{"compound": "G-phase Ti6Ni7Al16", "system": "germanium substitutional on aluminum (Ge_Al) (12-fold site), 1 out of 16", "method": "DFT-PBEsol", "substitution energy [eV]": -0.06}
{"compound": "AgInSeTe", "space_group": "Cc", "method": "DFT-PBEsol", "remark": "without LO-TO splitting", "highest zone-center phonon [cm⁻¹]": 196}
{"compound": "4H-ZnS", "system": "scandium substitutional on zinc (Sc_Zn) (site 2 of 2), 1 out of 16", "method": "DFT-HSE06", "remark": "doubtful: it includes the strain energy of another functional's geometry", "substitution energy [eV]": -0.25}
{"compound": "Sr2CuO2ClI", "space_group": "I4mm", "method": "DFT-HSE06", "density of states within about 0.4 eV of the Fermi level [states/eV per atom]": 0.099}
{"compound": "PtS", "space_group": "Fm-3m", "method": "BEEF-vdW", "density of states within about 0.4 eV of the Fermi level [states/eV per atom]": 0.506, "shear modulus (Hill average) [GPa]": 32.88, "Young's modulus (Hill average) [GPa]": 91.21, "elastic constant C11 [GPa]": 234.4, "elastic constant C12 [GPa]": 84.67, "elastic constant C44 [GPa]": 17.54}
{"compound": "L12 MnNi3", "space_group": "Pm-3m", "system": "(311) face, thickness t = 5.3 Å", "method": "DFT-HSE06", "density of states within about 0.2 eV of the Fermi level [states/eV per atom]": 0.276, "spin polarisation near the Fermi level [%]": -22.03, "largest spin moment on one atom [μB]": 4.202}
{"compound": "BeAg2SnS4", "space_group": "I-42m", "system": "(100) surface, 10.5 Å film", "method": "DFT-HSE06", "surface energy [J/m²]": 0.70}
{"compound": "NbMoTi2O8", "space_group": "C222", "method": "DFT (LDA)", "remark": "doubtful: it includes the strain energy of another functional's geometry", "formation energy [eV per atom]": -2.90}